Calculated properties

rev-vdW-DF2//r2SCAN+rVV10 predicts that the reaction B2H6(g) → BH3* + BH3(g) (dissociative adsorption) at two neighbouring atoms of a step's edge (bare Si and bare Si) on otherwise H-covered Si(001)-2×1 with unrebonded SB steps (4.73 nm² cell) (remark: not checked against measurements) has an adsorption energy before reaction (negative if bound) of -0.23 eV and a reaction energy ΔE, separated reactants → separated products of 0.81 eV.

HSE06-D3(BJ)//r2SCAN+rVV10 with a ωB97M-V cluster correction gives the reaction H(g) + Cl* → HCl(g) (abstraction by a radical) at a surface Ge atom next to Si on Si(001)-(2×1):Cl (2.36 nm² slab cell) (remark: not checked against measurements) an adsorption energy before reaction (negative if bound) of 0.01 eV, a reaction energy ΔE, separated reactants → separated products of -0.90 eV, an energy change from separated reactants to products still adsorbed on the surface of -1.04 eV and a desorption energy of the volatile product of 0.14 eV.

ωB97M-V//r2SCAN+rVV10 predicts that the reaction O-H* + InEt3 → O-InEt2* + C2H6 (first ligand exchange) on hydroxylated β-Ga$_2$O$_3$ substrate, (010) face, OH site density 5.8 nm^-2 (terminal) and 5.8 nm^-2 (bridging) (1.37 nm² slab cell) (remark: not checked against measurements) has an adsorption energy before reaction (negative if bound) of -1.34 eV, a reaction energy ΔE, separated reactants → separated products of -2.31 eV, an energy of the separated products relative to the separated reactants, at the best site found of -2.56 eV, an energy change from separated reactants to products still adsorbed on the surface of -2.43 eV and a desorption energy of the volatile product of 0.12 eV.

HSE06-D3(BJ)//r2SCAN+rVV10 predicts that the etch step Cl2(g) → Cl (near the surface, with no covalent bond to it) + Cl (on its neighbour Ge), with the surface's Ge-Ge parted (the first reaction of Cl2 near the Ge-Ge back bond of (*Ge)3GeCl) on Ge(111) with one Cl on each top Ge atom (lateral cell area of 1.25 nm²) (remark: not checked against measurements) has an adsorption energy before reaction (negative if bound) of -0.18 eV.

RPBE//r2SCAN+rVV10 gives the reaction O-H* + TiBr4 → O-TiBr3* + HBr (first ligand exchange) on low-cristobalite SiO$_2$(101) carrying 4.9 single (Q³) SiOH groups per 100 Å² (periodic cell with a 1.63 nm² cross section) (remark: not checked against measurements) a reactant adsorption energy (negative if bound) of 0.30 eV, an overall reaction energy ΔE (isolated reactants → isolated products) of 0.21 eV, a relative energy of the adsorbed product state before desorption (separated reactants = 0) of 0.23 eV and an energy of desorption of the volatile reaction product of -0.02 eV.

rev-vdW-DF2//r2SCAN+rVV10 predicts that the reaction N-SiH2I* + N → N-SiHI* + NH (hydrogen abstraction by a radical; following N-H* + SiH2I2 → N-SiH2I* + HI; the grafted Si is bonded to one NH of the surface) on (0001) surface of β-Si$_3$N$_4$ covered with NH$_2$ (6.0 nm⁻²) and NH (6.0 nm⁻²) (periodic cell with a 1.50 nm² cross section) (remark: not checked against measurements; no other adsorption site was searched) has a reactant adsorption energy (negative if bound) of -0.13 eV.

HSE06-D3(BJ)//r2SCAN+rVV10 predicts that the reaction O-Hf(C5H5)(NMe2)2* + H2O → O-Hf(C5H5)(NMe2)(OH)* + HNMe2 (co-reactant's ligand exchange; following O-H* + HfCp(NMe2)3 → O-Hf(C5H5)(NMe2)2* + HNMe2; the grafted Hf is bonded to one O and one OH of the surface) on hydroxylated hexagonal La$_2$O$_3$(0001) (10.0 OH nm⁻²) (1.20 nm² slab cell) (remark: not checked against measurements) has an adsorption energy before reaction (negative if bound) of -0.73 eV and an energy change from separated reactants to products still adsorbed on the surface of -0.48 eV.

r2SCAN+rVV10 predicts that the etch step HCl(g) → Cl (on 3 In) + H (on 1 O) (HCl splitting its H-Cl bond, starting over In and O) on fluorinated (111) surface of bixbyite In$_2$O$_3$ bearing 3.4 bridging fluorine atoms per square nanometer (periodic slab with a lateral area of 1.78 nm²) (remark: not checked against measurements) has a reactant adsorption energy (negative if bound) of -0.43 eV and an E(product) − E(separated reactants) of -1.76 eV.

ωB97M-V//r2SCAN+rVV10 gives the reaction NH3(g) + CH3* → NH2* + CH4(g) (exchange with a surface group; the molecule's H atom bonds to the surface group's C atom, and the rest of the molecule stays on the surface) at a surface Ga atom on otherwise uncovered (10$\bar{1}$0) surface of Al$_{0.5}$Ga$_{0.5}$N (co-adsorbed H on an adjacent N, slab supercell with 1.27 nm² surface area per side) (remark: not checked against measurements; one random arrangement of the alloy) an adsorption energy before reaction (negative if bound) of -1.58 eV, a reaction energy ΔE, separated reactants → separated products of -0.42 eV, an energy change from separated reactants to products still adsorbed on the surface of -0.74 eV and a desorption energy of the volatile product of 0.32 eV.

rev-vdW-DF2//r2SCAN+rVV10 predicts that the reaction GaCl(g) + H* → GaHCl* (insertion in a surface bond) at a surface Ga atom on hydrogen-terminated GaN(0001) surface (θ_H = 0.75 ML, cell area 1.05 nm²) (remark: not checked against measurements) has an adsorption energy before reaction (negative if bound) of -1.60 eV and an energy of the product relative to the separated reactants of -1.38 eV.

r2SCAN+rVV10 gives the etch step SF6(g) → 3 F (each on 1 Pt) + SF3 (near the surface, with no covalent bond to it), where the SF3 is held as a cation (SF6 breaking its S-F bond) on bare Pt(111) (1.07 nm² cell) (remark: not checked against measurements; its electronic state is in doubt) an adsorption energy before reaction (negative if bound) of -0.32 eV and an E(product) − E(separated reactants) of -0.32 eV.

r2SCAN+rVV10 predicts that the ligand transfer F* + SOCl2 → Cl* + SOFCl, which hands Cl to a top Zn atom (originally bonded to 4 F and 1 O) on fluorinated wurtzite ZnO(10$\bar{1}$0) with 11.9 F/nm² (lateral cell area of 1.34 nm²) (remark: not checked against measurements; the surface is metastable, as it has a lower form) has an adsorption energy before reaction (negative if bound) of -0.61 eV, a reaction energy with products still adsorbed, relative to the separated reactants of -0.47 eV and a reaction energy from the separated reactants to the separated products, in the surface's lowest form found of -0.63 eV.